Al2PAsO8 [Cmmm], on the lattice of Al2PSbO8
functional: M06-SX
theoretical direct gap Eg,dir: 3.535 eV